Calculations on a Be–vacancy defect pair (Be_In–V_P) in InP (charge +2, atom: Be with 3 P at 2.14 Å, part of the defect) with PBEsol ΔSCF on r2SCAN geometries (remark: such values missed their lab check, which had only other elements; one k-point can split like atoms by about 0.3 eV) yield a core-level Be 1s binding-energy shift (relative to Be on In's site at charge -1) of 0.94 eV.

With r2SCAN+rVV10, we obtain for a single Ni adatom on the Al(110) surface a distance to the nearest Al atom (at the easiest hop's saddle) of 2.29 Å, a height above the clean surface's outermost atom (at the easiest hop's saddle) of 0.53 Å, a Bader charge (at the easiest hop's saddle) of -2.16 e and a magnitude of its Hirshfeld spin moment (at the easiest hop's saddle) of 0.00 μB.

Calculations on Al(N(CH3)2)2(Me-amd) adsorbed on Al/Cu-terminated θ-CuAl2(101) (Me-amd: N,N'-dimethylacetamidinate) with rev-vdW-DF2 (remark: this method missed its lab check) yield an adsorption energy (negative if bound) of -2.24 eV and a formation energy (against Al(s), CH4(g), NH3(g) and H2(g)) of 4.47 eV.

Calculations on the gas-phase oxidative-addition pathway from Co(CO)3 + CH3OH to CoH(CH3O)(CO)3 with ωB97X-D3(BJ) yield a Hirshfeld charge on the Co in the first reactant of 0.06 e, a O-H distance (reacting bond in the second reactant) of 0.96 Å, a O-H Mayer bond order (reacting bond in the second reactant) of 0.98 and a Hirshfeld charge on the O in the second reactant of -0.26 e.

Calculations on the reaction of the F⁻ anion with MoO2(OH)–OMoO2OH (model compound for MoO3) that cleaves the Mo–O linkage in water (1 further explicit water, etchant at 1 mol/L, a path on which the metal first binds the new group) with PBE0-D3(BJ)/SMD//B3LYP-D4 (remark: this method missed its lab check; includes the metal's uptake of water; the metal may hold too few waters; with so few waters the separated reactants lie too high, so the etchant seems too reactive; forms with a further bridge, which can be much lower, were left out) yield a Gibbs energy of the reactant complex relative to the separated reactants (25 °C) of -68.3 kJ/mol, a Gibbs energy of the first transition state relative to the separated reactants (Mo-F forms and H transfer, 25 °C) of -52.9 kJ/mol, a Gibbs energy of the intermediate relative to the separated reactants (with the bond whole and a new group other than water on the metal, 25 °C) of -71.2 kJ/mol, a Gibbs energy of the second transition state relative to the separated reactants (Mo-O breaks and 2 H transfers, 25 °C) of -47.4 kJ/mol and a Gibbs energy of the product complex relative to the separated reactants (25 °C) of -64.0 kJ/mol.

Calculations on the ligand transfer F* + Sn(acac)2 → acac* + SnF(acac), which hands acac to a top Al atom (originally bonded to 5 F) on surface site with coordination number 5 on α-AlF3(01-12) (1.92 nm² cell) with HSE06-D3(BJ)//r2SCAN+rVV10 (remark: r2SCAN+rVV10 missed its lab check on barriers; a higher saddle may lie on the way; a lower path may exist; a more strongly bound state lies off this path; the saddle covers only a later part of the step; the saddle may be that of another motion) yield an overall barrier (largest rise from any state to a later one, desorption included) of 1.00 eV.

With HSE06 on r2SCAN geometries, we obtain for the recoil ejection of F from the surface of Si(110), with one H on each top Si atom, then modified (added HF: 4.8 per nm²) (kick along the outward normal to the F atom, which has 1 F-Si bond to the surface and is outermost, 1.25 nm² cell at 0 K) (remark: the same calculation in r2SCAN missed its lab check on differences between elements' cohesive energies) a frozen-atom removal energy (to take neutral F far away with every atom frozen) of 6.56 eV.

Calculations on an ordered monolayer of the thiol C12H23F3S (R-SH → RS* + ½ H2, R = 12,12,12-trifluorododecyl) on pristine (111) facet of Ni (3.21 molecules per nm², 1 per cell) with BEEF-vdW on rev-vdW-DF2 geometries (remark: not checked against measurements) yield a reaction energy per molecule (from the uncoated surface and the gas, negative if favourable) of -2.02 eV and a work function of the uncoated surface of 5.28 eV.

Calculations on Re on the Sc site in Al3Sc (Pm-3m, no. 221) (rich limits set by the pure elements or spontaneous vacancies, ignoring other compounds) with PBEsol on r2SCAN geometries (remark: not checked against measurements) yield a solution energy (Al-rich, Re from bulk Re) of 0.73 eV and a solution energy (Sc-rich, Re from bulk Re) of 2.63 eV.

With r2SCAN+rVV10, we obtain for Pca2₁ ZrO2 with 6.25% Sr on cation sites, compensated by vacancies on 3.12% of O sites (clamped to the polar phase's (001) plane at +2% biaxial strain, in its own lowest orientation, one quasi-random Zr30Sr2O62 cell) (remark: not checked against measurements) a shortest edge of the pseudocubic cell of 5.018 Å, a middle edge of the pseudocubic cell of 5.168 Å and a longest edge of the pseudocubic cell of 5.399 Å.

With optB88-vdW//rev-vdW-DF2, we obtain for the reaction Ti(N(CH3)2)2Cl2* → Ti(N(CH3)2)2Cl* + Cl* on Al-terminated Al3Ti(110) precovered with 17.1 H per nm² (1.4 nm² cell) (remark: the same calculation in rev-vdW-DF2 missed its lab check on clean surfaces' barriers; the barrier may be far too high, as the path may not begin at the reactant's lowest pose; the layer rearranges into a higher form than its reference, and a lower one may exist; the search may have missed a lower arrangement of the layer; any barrier to entering the layer is left out) an energy of the transition state relative to the gas-phase reactant of -0.97 eV.

Calculations on Ca on Al's site next to Ge on Al's site in alpha-Al2O3 (R-3c) (charge +1, spin 1/2, about C1 symmetry, nucleus: O with 3 Al at 1.86 to 1.94 Å, 1 O at 2.12 Å and 1 Ca at 2.14 Å, 2.12 Å from the atom with the most spin) with HSE06 yield an isotropic ¹⁷O hyperfine coupling a of -70.5 MHz, an axial ¹⁷O hyperfine coupling b (A∥ = a + 2b) of -71.9 MHz, a quadrupole coupling eQVzz/h of ¹⁷O of -6.60 MHz, a field-gradient asymmetry η of 0.27, a net spin on the atom (in its Voronoi cell) of 0.429 electrons and a net s spin on the atom (in its PAW sphere) of 0.011 electrons.

Calculations on a Cl atom (bonded to Cl, and to Hf of the surface) of intact adsorbed Cl2 on bare monoclinic HfO2(-111) (coverage 0.76 per nm²) with r2SCAN ΔSCF on r2SCAN+rVV10 geometries (remark: its lab check passed, but had no case like this; at best metastable, as a reacted form is lower; less sure, as electrons probably drifted into a level that the hole pulls down) yield a core-level Cl 2p3/2 binding energy (from the vacuum level of the adsorbate-free surface, calibrated to one measured line) of 206.32 eV.

With RPBE, we obtain for a dangling bond of O3≡Si• type near the SiO2/Si0.5Ge0.5(001) interface (Si0.5Ge0.5 strained to Si) (3.6 Å into the amorphous SiO2 from interface 2, total charge 0, reaction: Si-F + H2O → Si-OH + HF) (remark: one path at one site in one model; the products have a lower arrangement; not checked against measurements) a reverse barrier of 0.48 eV and a reaction energy (final less initial state) of 0.75 eV.

Calculations on a N–Sr defect pair (N_O–Sr_La) in hexagonal La2O3 (P-3m1, no. 164) (charge +3, spin 1/2, on the O site with 4 La at a mean 2.39 Å, about C1 symmetry, nucleus: N with 2 O at 1.35 Å, 1 Sr at 2.66 Å and 3 La at 2.68 to 3.29 Å, part of the defect and with the most spin) with PBEsol on HSE06 geometries yield an isotropic ¹⁴N hyperfine coupling a of 20.2 MHz, an axial ¹⁴N hyperfine coupling b (A∥ = a + 2b) of 30.5 MHz, a quadrupole coupling eQVzz/h of ¹⁴N of 4.68 MHz and a net spin on the atom (in its Voronoi cell) of 0.520 electrons.

With r²SCAN, we obtain for a F–Ge defect pair (F_C–Ge_Si) in 4H-SiC (4H polytype, charge +1, on the C site with 4 Si at 1.89 Å and the Si site with 4 C at 1.89 to 1.90 Å, atom: C with 3 Si at 1.88 to 1.91 Å and 1 Ge at 2.05 Å, 2.0 Å from the defect) a Bader charge of C (ground state) of -2.42 e and a change in the Bader charge of C (from the perfect crystal) of 0.35 e.

With r2SCAN+rVV10//rev-vdW-DF2, we obtain for the reaction N2H4* → 2 NH2* on Mo(321) precovered with 1.2 PhEt per nm² (1.67 nm² cell, PhEt: ethylbenzene) (remark: the same calculation in rev-vdW-DF2 missed its lab check on clean surfaces' barriers) an activation barrier from the adsorbed reactant of 0.19 eV and a reverse activation barrier from the separately adsorbed products of 4.03 eV.

Calculations on a Ga atom (bonded to 3 O and 1 H; to 4 O without the defect; 1.73 Å from the defect) at an O vacancy holding one H (charge +1; as H on metal; the missing O was bonded to 3 Ga; nearest metals Ga at 1.6 Å, Ga at 1.9 Å, Ga at 3.0 Å, Ga at 3.2 Å and Ga at 3.6 Å) in non-crystalline Ga-Zn oxide of metal composition Ga:Zn = 5:1 with r²SCAN (remark: such values missed their lab check; a learned potential made the glass; includes a lasting rearrangement of the glass) yield a quadrupole coupling C_Q of ⁷¹Ga of -32.0 MHz and a field-gradient asymmetry η of 0.36.

Calculations on ferroelectric orthorhombic (Pca2_1) Hf0.5Zr0.5O2(111) sandwiched between short-circuited Pt(111) electrodes (6 cation planes thick, ordered alloy, fcc Pt strained to fit the film, abrupt single-domain model, polarization counted from cubic fluorite, with 1/2 O removed for each outermost cation at its top interface) with LDA on r2SCAN+rVV10 geometries (remark: not checked against measurements; an electrode reconstructed; such voltages were far off in lab checks, mostly with the wrong sign) yield a built-in voltage (top electron barrier minus bottom, at zero displacement field) of -0.21 V.

With PBEsol ΔSCF on r2SCAN+rVV10 geometries, we obtain for an N atom (bonded to H and 2 Si, and to Ge of the surface) of intact adsorbed SiMe3(NHSiMe3) on bare Ge(100), with buckled dimers (p(2×2)) (coverage 0.78 per nm²) (remark: not checked against measurements) a core-level N 1s binding-energy shift (relative to N bonded to H and 2 Si in gaseous SiMe3(NHSiMe3)) of 0.56 eV.

Calculations on an ordered monolayer of the phosphonic acid C10H6F17O3P (R-PO(OH)2 → RPO3H* + ½ H2, R = 1H,1H,2H,2H-perfluorodecyl) on pristine Ta-terminated θ-TaN (0001) surface with r2SCAN+rVV10 on rev-vdW-DF2 geometries (remark: this kind of calculation missed its lab check; at one density or more, a head's P has sunk onto the metal, so it's no plain phosphonate; at one density or more, a packing that reacted further is lower, so the layer may not last; at one density or more, a proton has passed between the heads, so the equation gives their average form) yield a packing density with the lowest energy per molecule (out of 2.69, 3.36 and 3.84) of 3.84 molecules/nm².

Calculations on Si on N's site next to Ti on Si's site in beta-Si3N4 (P63/m) (in its lowest form at each charge) with HSE06 (remark: the spin is unsure; not checked against measurements) yield a relaxation volume (charge +2, Fermi level at the valence band top) of 3.0 Å³ and a relaxation volume (charge +2, Fermi level at the conduction band bottom) of 7.5 Å³.

With HSE06 ΔSCF on r2SCAN geometries, we obtain for a Zn atom (neighbours O at 1.90, 1.93, 1.98 and 2.10 Å; nearest metal Ga at 2.81 Å) in amorphous In-Ga-Zn-O (In:Ga:Zn = 1:3:2) (defect-free, quenched sample 6) (remark: not checked against measurements; a learned potential made the glass) a core-level Zn 2p binding-energy shift (relative to its element's mean in the defect-free film) of 0.03 eV.

With rev-vdW-DF2, we obtain for C2H2 adsorbed on Ru/Si-terminated CsCl-type RuSi(110) precovered with 9.3 SiCl per nm² (0.97 nm² cell) (remark: the surface itself rearranges; the layer rearranges into a lower form than its reference; the layer has a lower arrangement that the search missed) a net Bader charge on the adsorbate of -1.57 e, a work function change on adsorption of 0.36 eV and a highest harmonic wavenumber of the adsorbate of 3038 cm-1.